Calculated properties

crystal, symmetry, case, theory, remark, result, measured
Lu2MnO6V, "P2_1/c, #14", -, r²SCAN+U, -, calculated density 8.23 g/cc; decomposition energy ΔE_d (compound minus competing phases) 29 meV/atom, -
CN4Zr2, "P6_3/mmc, #194", "(10-10) face, another cut of the same face", DFT (r2SCAN), may be polar, surface energy per unit area 1.96 J m⁻², -
ZrVSbO7, P21/m, -, r²SCAN+rVV10, -, calculated band gap E_g 3.51 eV, -
Fe4CoRh3, Im-3m, -, DFT (r2SCAN), -, formation energy per atom -0.21 eV per atom, -
Sr2VO4F, Pbca, -, DFT (r2SCAN), -, net magnetization 0.00 μ_B/atom, -
Cu3OsO6, Ia-3, -, r²SCAN+U, -, calculated density 7.38 g/cc; decomposition energy ΔE_d (compound minus competing phases) 51 meV/atom; N(E_F) 0.35 per eV per atom, -
Mo2N3Y, "P-31m, #162", -, DFT (r2SCAN), -, net magnetization 0.00 μ_B/atom, -
CoMo2Ni3Si3, "Pnma, #62", -, DFT (r2SCAN), -, calculated density 7.73 g/cc; cohesive energy E_c 5.31 eV per atom; N(E_F) 0.521 per eV per atom, -
TiGe3N5, R-3m, -, DFT (r2SCAN), -, formation energy per atom -0.47 eV per atom, -
Zr2Mn3Ni, P63/mmc, -, DFT (r2SCAN), -, incompressibility 108 GPa, -
Nb3O5, "P-1, #2", spin polarization neglected, DFT (r2SCAN), -, formation energy per atom -2.65 eV per atom, -
C3Mo2Ta3, "I4/mmm, #139", spin polarization neglected, DFT (r2SCAN), -, calculated density 12.93 g/cc; cohesive energy E_c 7.80 eV per atom; N(E_F) 0.219 per eV per atom, -
Fe2O4Pb, "P1, #1", -, HSEsol, -, calculated band gap E_g 4.02 eV, -
GaN2Ti, "P3m1, #156", -, DFT (r2SCAN), -, volume 10.4 A^3/atom, -
Sn, P6122, no spin, DFT (r2SCAN), -, formation energy per atom 0.04 eV per atom, "Sn (grey, Fd-3m): formation enthalpy -2.09 kJ/mol, or -0.0217 eV/atom (298 K, relative to white Sn)"
BaIn2Pt5, "Pnnm, #58", -, DFT (r2SCAN), -, net magnetization 0.00 μ_B/atom, -
CuLiSiTe4Tl2, "Ima2, #46", -, r²SCAN with spin-orbit coupling, -, r2SCAN spin splitting at the valence band maximum 3 meV; r2SCAN spin splitting at the conduction band minimum 0.000 meV; r2SCAN k-linear spin-splitting coefficient at the CBM 0.13 eV Å; Rashba character of the spin texture around the conduction band minimum in r²SCAN 100 %; r²SCAN single-axis weight of the spin polarisation at the bottom of the conduction band 50 %, -
NiCuCd2Zn2, Amm2, -, the RPA on the bulk modulus (on r²SCAN's orbitals), -, bulk modulus K calculated within the RPA 107 GPa, -
ZrSnGe, Immm, -, DFT (r2SCAN), -, formation energy per atom -0.48 eV per atom, -
CoSc5Sn3, "P6_3/mcm, #193", -, DFT (r2SCAN), -, formation energy per atom -0.63 eV per atom, -
NiO5Sr4, "Cmcm, #63", -, r²SCAN+U, -, net magnetization 0.00 μ_B/atom, -
Mg3ZnO4, Cm, -, DFT (r2SCAN), -, modulus of elasticity in shear 48 GPa; modulus of elasticity in tension 128 GPa, -
Fe2Be17, R-3m, -, DFT (r2SCAN), -, incompressibility 128 GPa, -
Mg5NiPdO8, Immm, -, hybrid DFT (HSE06), -, calculated min. direct gap 1.33 eV; calculated density 4.73 g/cc, -